DFT results

optB88-vdW//r2SCAN+rVV10 gives the reaction HfCl4 → HfCl3* + Cl* at a full inhibitor layer of diethyl disulfide (bound by Et2S2 → 2 C2H5S*; 2.5 per nm²) on bare (0001) face of ruthenium (surface cell area 1.57 nm²) (remark: not checked against measurements; the inhibitors move aside, over an unknown barrier; the top may be a constrained point on the way into the layer) an E_TS relative to the separated reactants of 0.02 eV, an activation barrier relative to the adsorbed state of 0.66 eV and a change in transition-state energy due to the inhibitor (inhibited − uninhibited, most favorable site on each) of 2.27 eV. harmonic transition-state theory on RPBE//rev-vdW-DF2 gives C2H4(ads) → CH2CH(ads) + H(ads) on NiAl(110) with mixed Al/Ni termination (remark: the reactant is unbound in this method, so this means little) a 200 °C forward rate constant, log10(k/s⁻¹) of 2.3, a 300 °C forward rate constant, log10(k/s⁻¹) of 4.1 and a 400 °C forward rate constant, log10(k/s⁻¹) of 5.3. DFT-HSE06 gives substitutional Cl on the O site in amorphous In-Zn-O (In:Zn = 2:1) (site: O, original first shell: 3 In at 2.11/2.14/2.16 Å + 1 Zn at 2.39 Å) (remark: a learned potential made the glass; not checked against measurements; one site in one model; includes a lasting rearrangement of the glass) a (+/-) charge transition level below the CBM of -0.72 eV. DFT-HSE06 gives substitutional Ir on the Pt site in freestanding 1T-PtSe2 monolayer (remark: such sites, shapes and spins missed their lab check) an Ir–Se bond length to the nearest neighbor (q = -1) of 2.49 Å and a Bader charge of Ir for the defect in charge state -1 of 0.26 e. r2SCAN+rVV10 gives polar orthorhombic (Pca21) ZrO2 with Sc on 6.25% of the cation sites and compensating vacancies on 1.56% of the O sites ((001)-oriented film at +1% epitaxial strain, biaxial, one Zr30Sc2O63 special quasirandom structure, uniform switching through the Pbcm phase, oxygen ions passing through the cation planes) an average volume per cation in the transition-state structure of 33.48 Å³ and a calculated E_g (at the transition state) of 3.6 eV. DFT (LDA) gives gadolinium-doped wurtzite AlN (25% of cation sites) (zero external stress, random alloy modelled by one Al36Gd12N48 SQS) a √(C_33^D/ρ) of 7.53 km s⁻¹. harmonic transition-state theory on rev-vdW-DF2 predicts that the decomposition of SiH2Cl2* to SiHCl2* + H* over Co/Si-terminated CoSi(100) in the presence of preadsorbed atomic chlorine (8.5 atoms/nm²) (supercell area of 1.17 nm²) (remark: this method missed its lab check on clean surfaces' barriers; the surface itself rearranges; getting through the layer probably has a higher barrier) has a decadic logarithm of the reactive sticking coefficient at 300 °C in the absence of blocking by the layer of -11.1. PBEsol ΔSCF on r2SCAN+rVV10 geometries predicts that a C atom (in C9H17N2O3Zr; bonded to H, O and 2 C; one of 2 alike) of the adsorbed product of the step O-Zr(C5H5)(NMe2)2* + O3 → O-Zr(NMe2)2(C5H5O3)* (earlier: ZrCp(NMe2)3 binds at O-H and loses NMe2 as HNMe2) on monoclinic ZrO2(-111) hydroxylated to 4.5 bridged OH groups/nm² (areal coverage of 0.75 per square nanometer) (remark: not checked against measurements; the product may have lower forms) has a core-level C 1s binding-energy shift (relative to C bonded to H, 2 C and Zr in gaseous ZrCp(NMe2)3) of 1.19 eV. ωB97M-V//ωB97X-D3(BJ) gives the gas-phase dissociative ionization e⁻ + Ir(acac)(chd) → Ir(chd)⁺ + acac + 2 e⁻ (acac: acetylacetonato, chd: 1,3-cyclohexadiene) (remark: not checked against measurements) a thermodynamic energy threshold E_thr at 0 K of 11.20 eV. ωB97M-V//r2SCAN+rVV10 predicts that the reaction Ni* + 2 Cl* + Hacac(g) → Ni vacancy + NiCl(acac)(g) + HCl(g) at a top Ni atom (originally bonded to 5 Cl) on (10-14) NiCl2 surface (1.44 nm² supercell) (remark: r2SCAN+rVV10 missed its lab check on which materials etch) has an overall reaction energy per removed atom of 3.12 eV. DFT-HSE06 gives the Zn_Si–H_i center in Si (elemental silicon) (charge 0, spin 1/2, about C1 symmetry, nucleus: Si with 3 Si at 2.32 to 2.35 Å and 1 Zn at 2.39 Å, with the most spin) (remark: probably depends on the cell's size) an atomic spin population (Voronoi partitioning) of 0.182 electrons, a s-orbital spin population in the atom's PAW sphere of 0.007 electrons, a p-orbital spin population in the atom's PAW sphere of 0.078 electrons and a d-orbital spin population in the atom's PAW sphere of 0.002 electrons. ωB97M-V//ωB97X-D3(BJ) gives gaseous CrO (name: chromium monoxide) (remark: not checked against measurements; a ground state's spin is unsure) an adiabatic electron affinity (EA_a) of 1.17 eV and an E(neutral) − E(anion) at the anion's equilibrium geometry of 1.24 eV.